First-principles data

FeRh4Zn2Sn [P4/mmm] by DFT (LDA) => V/N 13.5 Å^3/atom
post-perovskite PtCaO$_{3}$, [100], [010] shear strain component = +2.25% by DFT-r2SCAN (remark: doubtful) => hole conductivity effective mass (directional harmonic mean) 2.004 m_0
Fr2ZnCdAs2 [P-6m2] by HSEsol+SOC (remark: doubtful: so small a gap may close between the k-points) => calculated VBM–CBM gap 0.06 eV
monoclinic magnesium tin nitride [Cm] by DFT-r2SCAN (remark: doubtful) => hole conductivity effective mass (directional harmonic mean) 1.463 m_0
monoclinic Sn$_{2}$ZrBaO$_{7}$ [C2] by DFT-HSE06 => formation energy per atom -2.35 eV/atom
LuHfNi2Ga4 [Amm2] by HSE12 => calculated VBM–CBM gap 0.00 eV
trigonal NiGe$_{4}$ [P3$_{1}$21], (0001) biaxial strain, ε = -1% by SevenNet-0 (machine-learned potential) => V/N 17.1 Å^3/atom
Cu3Co [Immm] by MACE-MPA-0 (machine-learned potential) => frequency of the lowest Γ-point optical mode (negative values denote imaginary frequencies) -84.63 cm⁻¹
tetragonal GaTi$_{3}$ [I4/mmm] by DFT (LDA) (remark: doubtful: it includes the strain energy of another functional's geometry) => formation energy per atom -0.36 eV/atom
trigonal Bi$_{2}$FeSr$_{3}$O$_{9}$ [P$\bar{3}$m1] by DFT-r2SCAN => volumetric mass density 6.869 g/cm^3, nearest-neighbor distance averaged over all atoms 2.207 Å, lattice parameter a 5.841 Å, cell parameter along the c axis 7.205 Å, mean distance between the iron site and the 6 closest atoms 1.982 Å
m-Nb$_{12}$O$_{29}$, (100) biaxial strain, ε = +0.8% by SevenNet-l3i5 (machine-learned potential) => elastic strain energy 1.341 meV per atom, mean in-plane stress (negative in compression) 1.826 GPa
KPF6 [R-3], +3.6% shear strain between [0001] and [11-20] by DFT-PBEsol => electron effective mass m* 0.62 m_0
tetragonal MnCd$_{3}$S$_{3}$Se [P4/mmm] by PET-OMat-S (machine-learned potential) (remark: not the ground state) => elastic modulus C$_{44}$ 32.18 GPa, Voigt-Reuss-Hill Poisson ratio ν$_{VRH}$ 0.295, longitudinal sound velocity v$_{l}$ (polycrystalline) 4.531 km/s, polycrystalline transverse sound velocity 2.444 km/s, Debye temperature from elastic wave velocities 295.4 K
Li2TlAsS4 [I-42m], +0.5% biaxial strain in the (100) plane by DFT-r2SCAN => electron effective mass m* 0.95 m_0
orthorhombic SnAg$_{2}$Rb$_{2}$Se$_{4}$ [C222] by DFT (LDA) => hole conductivity effective mass (directional harmonic mean) 0.405 m_0
tetragonal Au$_{3}$AgCo$_{3}$ [I4mm] by DFT-r2SCAN (remark: doubtful: it includes the strain energy of another functional's geometry) => formation energy per atom 0.07 eV/atom